Calculated properties

r2SCAN+rVV10 predicts that the band of the symmetric stretch of H bonded to two Si (one mode per cell) at the reacting site after the step Si2H6(g) → Si2H5* + H* (at the two atoms of one dimer (bare Si and bare Si)) on clean (2 × 1) Si(001) surface (A_cell = 2.4 nm²) (remark: not checked against measurements; this method's intensities are noisy on Si and Ge, and weak ones by twofold or more; the product may have lower forms) has an IR intensity per cell from the dynamic dipole normal to the surface of 9.1 km/mol.
r2SCAN+rVV10 gives w-ZnO:Be with Be at 8.33% of cation sites ((0001)-oriented film at 0% biaxial strain, single Zn₄₄Be₄O₄₈ special quasirandom structure, monodomain) a clamped-ion e33 of -0.67 C/m2, an internal-strain contribution to the piezoelectric constant e33 of 1.96 C/m2 and an elastic stiffness coefficient C33, clamped-ion contribution of 326 GPa.
r2SCAN ΔSCF on r2SCAN+rVV10 geometries predicts that a Hf atom (in C5H5Hf; bonded to 5 C, and to 3 O of the surface) of the adsorbed product of the step O-H* + (O)2Hf(C5H5)(NMe2)* → (O)3Hf(C5H5)* + HNMe2 (earlier: HfCp(NMe2)3 binds at O-H and loses NMe2 as HNMe2, then the grafted group loses NMe2 as HNMe2 to another O-H) on hydroxylated (1̄11) face of monoclinic-phase HfO₂ bearing 2.3 terminal and 2.3 bridging OH groups per square nanometer (adsorbate coverage of 0.76 per nm²) (remark: not checked against measurements; the product may have lower forms; less sure for a transition metal in a compound) has a ΔEB(Hf 4f7/2) vs. gas-phase CpHf[N(CH3)2]3 (Hf bonded to 3 N and 5 C) of 0.80 eV, an initial-state part of the Hf 4f7/2 shift (relative to Hf bonded to 3 N and 5 C in gaseous HfCp(NMe2)3) of 1.44 eV and a final-state (screening) part of the Hf 4f7/2 shift (relative to Hf bonded to 3 N and 5 C in gaseous HfCp(NMe2)3) of -0.64 eV.
r2SCAN with semicore states predicts that the 28 In atoms in a-InGaZnO (In:Ga:Zn = 2:2:1) (quenched sample no. 7, free of defects) (remark: such values missed their lab check, which had only other elements; a learned potential made the glass) has an all-site mean magnitude of C_Q (e²qQ/h) for ¹¹⁵In of 239 MHz, a mean absolute ¹¹⁵In C_Q of the 9 InO5 sites of 315 MHz and a mean absolute ¹¹⁵In C_Q of the 18 InO6 sites of 196 MHz.
r2SCAN+rVV10 gives one HF molecule in amorphous SiO2 with one OH group to six Si (modelled as Si36O75H6) (at one cell's lowest site, centred 2.55 Å from the nearest atom of the undisturbed glass, closest contact H to O 1.59 Å, at rest) (remark: the glass is a bond-switching model) a harmonic wavenumber ν̃ of the highest-frequency guest mode in a rigid glass matrix of 3270 cm-1, a 2nd largest harmonic wavenumber of the guest species with the host immobilized of 870 cm-1, a rigid-host harmonic frequency ω of guest mode 3 (in descending order of frequency) of 760 cm-1, a 4th highest harmonic frequency of the guest (host atoms fixed) of 240 cm-1, a 5th highest harmonic frequency of the guest (host atoms fixed) of 120 cm-1 and a 6th highest harmonic frequency of the guest (host atoms fixed) of 100 cm-1.
r2SCAN+rVV10 gives the reaction Co* + Cl* + CH4(g) → Co(CH3)* + HCl(g) at a top Co atom (originally bonded to 5 Cl) on CoCl2(10-14) (1.49 nm² cell) (remark: not checked against measurements; another spin state is close in energy) a ΔE of ligand uptake of 2.53 eV.
DFT-r2SCAN gives the Fe interstitial in 4H-SiC (P6₃mc) an iron Bader net charge at a total defect charge of +2 of 0.41 e, an iron Bader net charge at a total defect charge of 0 of 0.05 e, an iron Bader net charge at a total defect charge of -1 of -0.27 e and an iron Bader net charge at a total defect charge of -2 of -0.56 e.
TASK on r2SCAN geometries predicts that ZnO (hexagonal, P63mc) with 2.78% Br occupancy on the O site (1.2×10²¹ cm⁻³) (neutral dopants arranged periodically, fixed undoped r2SCAN cell, without spin-orbit interaction) (remark: the same calculation in HSE06 missed its lab check) has a Fermi level position with respect to the valence band edge (EF − Ev) of 3.157 eV, an increase in the optical absorption threshold energy of 1.231 eV, an optical m* for n-type carriers of 0.458 m_0 and a bare plasma energy of 1.88 eV.
rev-vdW-DF2//r2SCAN+rVV10 gives the reaction O-H* + Ru(tmm)(CO)3 → O-Ru(CO)3(tmm·H)* (Ru(tmm)(CO)3 = tricarbonyl(trimethylenemethane)ruthenium) at a full inhibitor layer of trimethoxy(phenyl)silane (bound by SiPh(OMe)3 + H* → SiC8H11O2* + CH4O; 2.1 per nm²) on a-SiO₂ slab with 4.1 surface OH per nm² (slab cell with a surface area of 1.45 nm²) (remark: not checked against measurements; one patch of a glass that a learned potential made; the slab has a lower form) a transition-state energy referenced to the reactants at infinite separation of 1.27 eV, an activation barrier relative to the adsorbed state of 1.85 eV, a change in transition-state energy due to the inhibitor (inhibited − uninhibited, most favorable site on each) of 1.03 eV and a reaction energy before product desorption, relative to the separated reactants of 0.29 eV.
rev-vdW-DF2//r2SCAN+rVV10 gives MeSO3H adsorbed on Si0.5Ge0.5(100)-(2×1), with one H on each dimer atom (coverage 0.82 per nm², intact) (remark: not checked against measurements; one random arrangement of the alloy) an Ead (negative values indicate attraction to the surface) of -0.40 eV.
rev-vdW-DF2 gives the band of the Al-N stretch of NH2 bonded to Al (mixed with the rock of NH2 bonded to Al; motion of the slab's own bonds; the higher in wavenumber of 2 such; one mode per cell) at the reacting site before the step N-H* + Hf(NMe2)4 → N-Hf(NMe2)3* + HNMe2 on AlN(10-10), with one NH2 on each top Al and one H on each top N (0.9 nm² cell) a ⟨d⟩ of the stretching bonds of 1.844 Å.
harmonic transition-state theory on optB88-vdW//rev-vdW-DF2 predicts that the reaction MoCp2* → Mo(Cp)* + (Cp)* on Si-terminated tetragonal MoSi2(112) (remark: the same calculation in rev-vdW-DF2 missed its lab check on barriers; the saddle is mainly another motion than the bond's breaking) has a log10 of the rate constant of the forward reaction in s⁻¹ at 200 °C of 9.7, a log10 of the rate constant of the forward reaction in s⁻¹ at 300 °C of 10.4 and a log10 of the rate constant of the forward reaction in s⁻¹ at 400 °C of 10.8.
r2SCAN+rVV10 on rescaled rev-vdW-DF2 geometries gives Al in place of one Si atom 3.0 Å below the Si-terminated NiSi2(111) surface (remark: the same calculation in rev-vdW-DF2 missed its lab check on pure metals) a formation energy of substitutional Al on the Si site (referenced to the elemental solids) of -0.88 eV and a solute segregation energy (zero at the corresponding site 4.6 Å deep, negative where this site is more stable) of -0.02 eV.
HSE06 on r2SCAN+rVV10 geometries gives wurtzite AlN with Y on 33.3% of the cation sites (stress-free, one quasi-random Al32Y16N48 cell, uniform polarization reversal through the layered hexagonal structure) (remark: not checked against measurements) a ferroelectric switching barrier of 200.0 meV per formula unit.
transition-state theory on r2SCAN+rVV10 gives the reaction O-H* + Ru(PhEt)(Et-chd) → O-Ru(PhEt)(Et-chd·H)* (Ru(PhEt)(Et-chd) = (1-ethyl-1,4-cyclohexadiene)(ethylbenzene)ruthenium) on β-Si₃N₄(0001) with 6.0 × 10¹⁴ cm⁻² OH and 6.0 × 10¹⁴ cm⁻² NH (10 Pa gas pressure, 1.50 nm² cell) (remark: this method missed its lab check on sticking probabilities; a lower path may exist; the product can fall back, so it assumes a further step that takes 1 s; the slab has a lower form) a log10 of the net rate per site in s⁻¹ at 150 °C, ignoring competing reactions of -12.9, a log10 of the net rate per site in s⁻¹ at 250 °C, ignoring competing reactions of -13.5, a log10 of the net rate per site in s⁻¹ at 350 °C, ignoring competing reactions of -13.9 and a log10 of the net rate per site in s⁻¹ at 450 °C, ignoring competing reactions of -14.2.
DFT-r2SCAN predicts that interstitial O in amorphous InGaZnO₄ (cooling rate of 3 × 10¹² K/s) (at a site where it rests at charge 0 as a peroxide ion, with O bonded to Ga at 2.06 Å, In at 2.37 Å, In at 2.44 Å, and O bonded to Ga at 1.86 Å, In at 2.44 Å, Fermi level at the conduction band minimum, against ½O2) (remark: a learned potential made the glass; not checked against measurements, and a related check on crystals missed; a single hole may be bound too weakly; one site in one model) has a formation energy in charge state -1 of 0.26 eV.
DFT-r2SCAN predicts that Mo at the coincidence boundary between Ru (0001) and 3C-SiC (111) terminated by Si (on the most strongly compressed Ru site, 0.76 nm²/solute, 4:3 matched surface cells, rotated 30°, SiC strained by 1.4%/1.4%) (remark: not checked against measurements; an idealized interface, with no sites tried inside the SiC) has an energy change on moving the solute from a substitutional site in bulk Ru to the segregation site of -0.06 eV.
DFT-r2SCAN gives S_Al substitution at the Σ3 (111)[11̄0] STGB in CsCl-type RuAl (number of solute atoms per unit GB area = 1.62 nm⁻²) a smallest distance between an sulfur atom and any ruthenium atom of 2.29 Å, a Q_Bader of solute S of -0.61 e and a normal expansion relative to the clean grain boundary of 0.00 Å.
rev-vdW-DF2 gives an ordered monolayer of the phosphonic acid C8H19O3P (R-PO(OH)2 → RPO3H* + ½ H2, R = octyl) on bare Ir(111) (3.93 molecules per nm², 1 per cell) (remark: this kind of calculation missed its lab check; such changes were mostly too negative) a work-function modification Δϕ due to the coating of -2.08 eV.
rev-vdW-DF2 gives an ordered monolayer of the phosphonic acid C12H27O3P (R-PO(OH)2 → RPO3* + H2, R = dodecyl) on clean Mo(110) (Γ = 4.09 molecules nm⁻², 2/cell) (remark: this kind of calculation missed its lab check; such changes were mostly too negative) a work-function modification Δϕ due to the coating of -1.59 eV.
DFT-HSE06 predicts that a Te-for-As substitution in cubic GaAs (q = +1) has a distance between Te and its 4 nearest Ga neighbours of 2.67 Å and a Te–Ga bond-stretching force constant (4 nearest Ga neighbours) of 4.1 eV/Å².
r2SCAN+rVV10//rev-vdW-DF2 gives solid-state W₂Cl₁₀ (molecular lattice, sp. gr. P1̄, primitive-cell Z = 1, hypothetical packing borrowed from the Mo congener) (remark: the same calculation in rev-vdW-DF2 missed its lab check on differences between like compounds; melting and decomposition are ignored; the crystal's vibrations may need more k-points; the crystal's electronic state is unsure) a log10(p_vap/Pa) at 25 °C of -2.3, a log10(p_vap/Pa) at 75 °C of 0.2, a log10(p_vap/Pa) at 125 °C of 2.1, a log10(p_vap/Pa) at 175 °C of 3.5 and a T_sub at a vapor pressure of 1 Torr of 399 K.
B3LYP-D4/C-PCM with no outer waters predicts that [Hf(C₂H₆O₇P₂)(H₂O)₆]²⁺ dissolved in water (square antiprismatic, singlet, ligand bound by 2 phosphoryl O, protonated at alcohol O and phosphoryl O ×2; ligand, in any protonation state: 1-hydroxyethane-1,1-diphosphonate) has a highest ν_harm of 3815 cm-1.
PBE0-D3(BJ)//ωB97X-D3(BJ) gives the gas-phase dissociative ionization e⁻ + SiH2(NSi2H6) → SiH2⁺ + NSi2H6 + 2 e⁻ (remark: not checked against measurements) a thermochemical threshold at 0 K of 12.74 eV.
r2SCAN with semicore states predicts that an O atom (bonded to 1 In and 3 Zn at 1.97 to 2.42 Å) in a-InGaZnO (In:Ga:Zn = 1:1:4) (quenched sample no. 1, free of defects) (remark: such values missed their lab check; a learned potential made the glass) has a C_Q(¹⁷O) of -2.66 MHz.
r2SCAN+rVV10 gives the reaction WCl5 → WCl4* + Cl* at a full inhibitor layer of (dimethylamino)trimethylsilane (bound by SiMe3(NMe2) → SiC5H14N* + ½ H2; 2.0 per nm²) on clean W(110) (slab cell with a surface area of 1.48 nm²) (remark: not checked against measurements; other bonds change too; the inhibitors move aside, over an unknown barrier) a reaction energy before product desorption, relative to the separated reactants of -5.24 eV.
CCSD(T)//ωB97X-D3(BJ) predicts that the gas-phase ion-pair formation e⁻ + AlMe(vinyl) → Al(vinyl)⁺ + CH3⁻ + e⁻ (remark: not checked against measurements) has a thermochemical threshold at 0 K of 9.67 eV.
HSE06 ΔSCF on r2SCAN geometries predicts that a C–Ga defect pair (C_O–Ga_Al) in α-Al₂O₃ (R3̄c) (charge -2, atom: Al with 3 O at 1.77 to 1.84 Å and 1 C at 1.99 Å, part of the defect) (remark: such values missed their lab check, which had only other elements) has an Al 2p XPS chemical shift relative to the defect-free host of -1.44 eV.
binary-encounter-Bethe (BEB) theory on Hartree-Fock orbitals with an ωB97M-V threshold predicts that gaseous WCl2Br2 (name: dibromodichlorotungsten) (remark: not checked against measurements; Hartree-Fock's electronic state may differ from DFT's) has a kiz (Maxwellian, Te = 2 eV) of 5.2e-16 m³/s, a kiz (Maxwellian, Te = 3 eV) of 3.9e-15 m³/s, a kiz (Maxwellian, Te = 5 eV) of 2.5e-14 m³/s and a kiz (Maxwellian, Te = 10 eV) of 1.3e-13 m³/s.
r2SCAN+rVV10 gives a free-standing (100) film of 3 cation layers cut from antipolar orthorhombic (Pbca) Hf0.5Zr0.5O2 (indexed on a 10.0 × 5.2 × 5.1 Å cell, Hf and Zr in alternate planes, bare) (remark: not checked against measurements; it may have no barrier to the lower form; only metastable; the k-mesh can miss a band edge) a bulk-referenced EA on the higher-vacuum-level side of the slab of 3.46 eV and a bulk-referenced electron affinity (lower-vacuum-level side) of 3.25 eV.
scalar-relativistic ωB97M-V gives an isolated neutral Kr–Re atom pair (pair energy minus the sum of the isolated-atom energies, lowest state found) (remark: not checked against measurements; lacks spin-orbit coupling, which matters here) a pair potential V(r) at r = 1.8 Å of 9.453 eV, a pair potential V(r) at r = 2 Å of 4.849 eV, a pair potential V(r) at r = 2.2 Å of 2.578 eV, a pair potential V(r) at r = 2.4 Å of 1.476 eV, a pair potential V(r) at r = 2.6 Å of 0.881 eV and a pair potential V(r) at r = 2.8 Å of 0.523 eV.
transition-state theory with Eckart tunneling on PW6B95-D3(BJ)//ωB97X-D3(BJ) gives the homogeneous gas reaction in which HfCl₄ and Si₂H₆ swap ligands to yield HfHCl₃ and SiH₃SiH₂Cl (remark: not checked against measurements) a log10 k at 100 °C (high-pressure limit, k in cm³ molecule⁻¹ s⁻¹) of -28.9, a log10 k at 200 °C (high-pressure limit, k in cm³ molecule⁻¹ s⁻¹) of -25.8, a log10 k at 300 °C (high-pressure limit, k in cm³ molecule⁻¹ s⁻¹) of -23.8 and a log10 k at 400 °C (high-pressure limit, k in cm³ molecule⁻¹ s⁻¹) of -22.4.